DFT results

## Sc2Se (space group P-3m1, no. 164)
vdW-DF-C09 results
electronic density of states near the Fermi level (within about 0.2 eV): 0.988 states/eV per atom

## MgTaRh2 (space group Fm-3m)
DFT-HSE06 results
electronic density of states near the Fermi level (within about 0.2 eV): 0.515 states/eV per atom
mean Fermi speed: 4.420 10⁵ m/s

## SbSiSe (space group P4/nmm, no. 129)
DFT (LDA) results
electronic density of states near the Fermi level (within about 0.2 eV): 0.579 states/eV per atom

## MoPt2Se6 (space group C2/m, no. 12)
rev-vdW-DF2 results
electronic density of states near the Fermi level (within about 0.2 eV): 0.390 states/eV per atom
spin polarization near E_F: 41.79 %
largest on-site spin moment: 1.335 μ_B

## PuSb (space group Fm-3m, no. 225)
DFT-r2SCAN results
electronic density of states near the Fermi level (within about 0.2 eV): 2.550 states/eV per atom
mean Fermi speed: 1.014 10⁵ m/s
spin polarization near E_F: 97.55 %
largest on-site spin moment: 5.106 μ_B
energy relative to the Pm-3m phase: -154.9 meV per atom
experiment: ordered moment 0.75 μB (NaCl type, for Pu, ferromagnetic phase)

## Ta2CoAg (space group Pmm2, no. 25), at the lattice parameters of Mo2CoAg
r²SCAN-L results
electronic density of states near the Fermi level (within about 0.2 eV): 0.941 states/eV per atom
mean Fermi speed: 2.902 10⁵ m/s

## NbIrGa5 (space group P4/mmm)
mBEEF results
electronic density of states near the Fermi level (within about 0.2 eV): 0.448 states/eV per atom

## VNi4S4 (space group I-42m, no. 121), at the lattice parameters of HfNi4S4
DFT-r2SCAN results
electronic density of states near the Fermi level (within about 0.2 eV): 1.144 states/eV per atom

## Ni2In (space group Fd-3m, no. 227)
DFT-PBEsol results
electronic density of states near the Fermi level (within about 0.2 eV): 1.276 states/eV per atom
energy relative to the P63/mmc phase: 1.58 meV per atom

## Pb4HgS3Se2 (space group I4mm)
DFT-PBEsol results
electronic density of states near the Fermi level (within about 0.2 eV): 0.103 states/eV per atom

## AuCu3 (space group P4/nmm, no. 129)
rSCAN results
electronic density of states near the Fermi level (within about 0.2 eV): 0.293 states/eV per atom

## Cu2SiSe4 (space group I-42m, no. 121)
SOGGA results
electronic density of states near the Fermi level (within about 0.2 eV): 0.698 states/eV per atom